scalar-relativistic MP2 gives an isolated pair of neutral Na and Zn atoms (lowest electronic state found, head-on collision, by centre-of-mass energy) (remark: not checked against measurements) a distance of closest approach (at 1 eV) of 2.203 Å, a distance of closest approach (at 3 eV) of 1.837 Å, a distance of closest approach (at 10 eV) of 1.432 Å, a distance of closest approach (at 30 eV) of 1.133 Å, a distance of closest approach (at 100 eV) of 0.874 Å and a distance of closest approach (at 300 eV) of 0.647 Å. RPBE//r2SCAN+rVV10 gives the initially clean β-Si₃N₄(101̄0) surface after adsorption of 6.8 HCl molecules per nm² (surface unit cell of 1.32 nm²) (remark: a rebuilt layer, which a real surface needn't reach) a shift of the vacuum level from the unmodified surface (against the potential deep in the slab) of -0.35 eV. HSE06 on r2SCAN geometries gives the As vacancy at the Ga core of the 30° Shockley partial in GaAs [F-43m] (Burgers vector 1/6⟨112⟩, line along ⟨110⟩, glide plane (111), core structure: glide set, with its core atoms paired along the line, one defect per 16.0 Å of line) (remark: the same calculation in r2SCAN missed its lab check in Si; includes the potential of a charged line, which depends on the cell) a binding energy to the dislocation (positive if they attract, charge +1) of 1.16 eV and a binding energy to the dislocation (positive if they attract, charge -1) of 1.16 eV. HSE06 hybrid DFT predicts that a substitutional In impurity at the Pb site in TiZrPb₂O₆ [R3m] (3a site, 9-fold coordinated by O, average neighbour distance 2.77 Å, with elemental reservoirs) (remark: not checked against measurements) has a formation energy with Fermi level in mid gap of 0.66 eV, a most stable charge with Fermi level in mid gap of 1 e, a formation energy with Fermi level at valence band top (charge +1) of -1.31 eV and a formation energy with Fermi level at valence band top (charge -1) of 3.00 eV. HSE06 hybrid DFT gives model 2 of the a-SiO₂/a-InGaZnO₄ interface with a nearby oxygen vacancy (2.3 Å from interface 1 in a-InGaZnO₄, coordinated by 1 Ga, 1 In and 1 Zn, EF at the a-InGaZnO₄ VBM, chemical potential referenced to O₂ molecules) (remark: one site in one model; includes a wider rearrangement of the stack; not checked against measurements) a formation energy (charge 0) of 4.01 eV. scalar-relativistic ωB97M-V predicts that a free pair of neutral calcium and platinum atoms (lowest-energy state found, with respect to the isolated atoms) (remark: not checked against measurements) has an interaction energy (0.3 Å apart) of 8884.4 eV, an interaction energy (0.35 Å apart) of 5962.1 eV, an interaction energy (0.4 Å apart) of 4106.1 eV, an interaction energy (0.45 Å apart) of 2893.6 eV, an interaction energy (0.5 Å apart) of 2092.4 eV and an interaction energy (0.6 Å apart) of 1166.8 eV. rev-vdW-DF2 gives CH₃C(CH₃)CH₃(ads) on nitrogen-terminated ε-TaN(101̄1) (remark: this method missed its lab check) a formation energy (against CH4(g) and H2(g)) of 1.62 eV. r2SCAN with HSE06 band edges + a polaron self-interaction correction gives a substitutional Cu impurity at the Al site in AlAs (at the chemical-potential limit giving the lowest formation energy, Δμ(Cu) = 0 eV, Δμ(Al) = -1.24 eV (elemental references)) (remark: not checked against measurements) a formation energy with Fermi level at valence band top (charge -1) of 2.11 eV and a formation energy with Fermi level in mid gap of 1.07 eV.